Simulation summary

| Crystal | System | Method | Remark | Reactive adsorption energy relative to the gas-phase molecule (negative = exothermic) [eV] |
|---|---|---|---|---|
| SiMe2Cl2 adsorbed on bare Ge(100), with buckled dimers (p(2×2)) | coverage 0.78 per nm², reacted: split into SiC2H6Cl (on Ge) and Cl (on Ge), 1 Si-Cl bond opened | ωB97M-V//r2SCAN+rVV10 | the same calculation in r2SCAN+rVV10 missed its lab check; other products may be lower | -1.76 |
| clean Si0.5Ge0.5(100)-p(2×2) with buckled dimers and adsorbed TiCl4 | coverage 0.82 per nm², reacted: split into TiCl3 (on Ge and Si) and Cl (on Si), 1 Ti-Cl bond opened | HSE06-D3//r2SCAN+rVV10 | the same calculation in r2SCAN+rVV10 missed its lab check; one random arrangement of the alloy; other products may be lower | -2.32 |
| hexafluorobutadiene adsorbed on α-cristobalite SiO2(101) with 4.9 Si-CH3 per nm² | coverage 0.61 per nm², reacted: C5H3F6 (with CH3 from the surface, on Si) | ωB97M-V//r2SCAN+rVV10 | not checked against measurements; other products may be lower | -1.17 |
| C2H4 adsorption on NH2- and H-covered Si(100)-2×1, one NH2 and one H per dimer, all NH2 on the same side of the row | coverage 0.85 per nm², reacted: 2 of its C on 1 Si, inserted into a surface bond, and in the surface 1 Si-Si bond opened | ωB97M-V//r2SCAN+rVV10 | not checked against measurements; other products may be lower | -1.39 |
| SiH2I2 on a (2×1)-O overlayer at threefold hollows on Mo(110), θ_O = 1/2 ML | coverage 0.89 per nm², reacted: split into SiH2 (on O) and 2 × I (on Mo), 2 I-Si bonds opened | vdW-DF2 | not checked against measurements; other products may be lower | -2.13 |
| SiH3(NiPr2) adsorbed on the hydroxylated (10-10) surface of wurtzite ZnO carrying 3.0 terminal OH, 3.0 bridging OH and 3.0 H2O per nm² | coverage 0.75 per nm², reacted: SiC6H18N (with H from the surface, on O), 1 Si-H bond opened and 1 N-H bond formed | HSE06-D3//r2SCAN+rVV10 | not checked against measurements; other products may be lower | -0.98 |
| W(NtBu)2(NMe2)2 adsorbed on bare Ru(0001) | coverage 0.63 per nm², reacted: split into WC10H24N3 (on Ru) and C2H6N (on Ru), 1 W-N bond opened | vdW-DF2 | the same calculation in r2SCAN+rVV10 missed its lab check; other products may be lower | -1.64 |
| OH adsorbed on hydroxylated rutile SnO2(110), with 4.7 terminal OH and 4.7 bridging OH per nm² | coverage 0.78 per nm², reacted: OH2 (with H from the surface, unbound) | HSE06-D3//r2SCAN+rVV10 | not checked against measurements; depends on the slab's thickness; other products may be lower | -0.37 |
| SiH3(NEt2) adsorbed on bare α-Al2O3(0001) | coverage 0.73 per nm², reacted: split into SiC4H12N (on Al and O) and H (on Al), 1 Si-H bond opened | rev-vdW-DF2//r2SCAN+rVV10 | not checked against measurements; other products may be lower | -2.41 |
| SiMe3(NEt2) adsorbed on hydroxylated anatase TiO2(001), with 4.7 terminal OH per nm² | coverage 0.78 per nm², reacted: SiC7H20N (with H from the surface, unbound) | ωB97M-V//r2SCAN+rVV10 | not checked against measurements; the real surface's reconstruction is left out; other products may be lower | -1.27 |
| thiophene adsorbed on bare RuAl(110) | coverage 1.00 per nm², reacted: its S on 1 Al and 2 Ru, 1 of its C on 1 Al and 2 Ru, 1 of its C on 1 Ru, 2 of its C on 1 Al and 1 Ru, rearranged, and in the adsorbate 1 S-C bond opened | r2SCAN+rVV10 | this method missed its lab check; other products may be lower | -3.01 |
| SiCl4 on amorphous HfO2 with 6.7 OH/nm² | coverage 0.84 per nm², reacted: split into SiCl3 (on O) and Cl (on Hf), 1 Si-Cl bond opened | RPBE-D3//r2SCAN+rVV10 | not checked against measurements; one small patch, and a learned potential made the glass; other products may be lower | -1.63 |
| H2O on a distorted clean cubic TaN(100) surface | coverage 0.65 per nm², reacted: split into OH (on Ta) and H (on N), 1 O-H bond opened | r2SCAN+rVV10 | this method missed its lab check; the thin slab distorts; the surface is metastable, as it has a lower form; other products may be lower | -3.28 |
| EtSH adsorbed on bare bixbyite In2O3(111) | coverage 0.56 per nm², reacted: split into C2H5S (on In) and H (on O), 1 S-H bond opened | ωB97M-V//r2SCAN+rVV10 | not checked against measurements; other products may be lower | -2.51 |
| O3/TiN(111) (Ti-terminated, clean) | coverage 1.08 per nm², reacted: split into 3 × O (on Ti), 2 O-O bonds opened | rev-vdW-DF2 | the same calculation in r2SCAN+rVV10 missed its lab check | -18.21 |
| trisilylamine adsorbed on fluorinated β-Ga2O3(010), with 2.9 terminal F and 8.7 bridging F per nm² | coverage 0.73 per nm², reacted: split into Si3NH8F (with F from the surface, on Ga) and H (on Ga), 1 Si-H bond opened | HSE06-D3//r2SCAN+rVV10 | not checked against measurements; the surface is metastable, as it has a lower form; other products may be lower | -1.89 |
| HBr adsorbed on hydroxylated monoclinic ZrO2(-111) with 4.5 × 10¹⁴ bridging OH per cm² | coverage 0.75 per nm², reacted: split into Br (on Zr) and H (on O), 1 Br-H bond opened | rev-vdW-DF2//r2SCAN+rVV10 | not checked against measurements; other products may be lower | -1.71 |
| SiI4(ads) on clean Cu(111) | coverage 1.14 per nm², reacted: split into SiI (on Cu) and 3 × I (on Cu), 3 I-Si bonds opened | r2SCAN+rVV10 | this method missed its lab check | -4.54 |
| SiH2I2 adsorbate on a clean bixbyite Y2O3(111) slab | coverage 0.52 per nm², reacted: split into SiH2I (on O and Y) and I (on Y), 1 I-Si bond opened | r2SCAN+rVV10 | not checked against measurements; other products may be lower | -4.40 |
| SiHMe3 adsorbed on bare Ti(0001) | coverage 0.84 per nm², reacted: split into SiC3H9 (on Ti) and H (on Ti), 1 Si-H bond opened | vdW-DF2 | the same calculation in r2SCAN+rVV10 missed its lab check; other products may be lower | -1.50 |
| oxygen adatom on GaN(10-10) functionalized with one NH2 group at each top-layer gallium and one hydrogen atom at each top-layer nitrogen | coverage 1.01 per nm², reacted: NOH2 (with NH2 from the surface, on Ga) | ωB97M-V//r2SCAN+rVV10 | not checked against measurements; other products may be lower | -3.21 |
| SiH2(NEt2)2 adsorbed on bare W(110) | coverage 0.67 per nm², reacted: split into SiC8H21N2 (on W) and H (on W), 1 C-H bond opened | r2SCAN+rVV10 | this method missed its lab check; other products may be lower | -4.36 |
| SiH3(NMe2) adsorbed on bare α-MoO3(010) | coverage 0.77 per nm², reacted: its Si on 2 O, rearranged, and in the adsorbate 1 Si-H bond opened and 1 N-H bond formed | RPBE-D3//r2SCAN+rVV10 | not checked against measurements; electrons probably enter the slab's conduction band, so it's sensitive to the cell and method; other products may be lower | -2.25 |
| CF2 adsorbed on hydroxylated hexagonal La2O3(0001), with 10.0 OH per nm² | coverage 0.83 per nm², reacted: split into CO (with O from the surface, unbound) and 2 × F (on La), 2 C-F bonds opened | rev-vdW-DF2//r2SCAN+rVV10 | not checked against measurements; one of several forms of this termination; the surface is metastable, as it has a lower form; other products may be lower | -4.30 |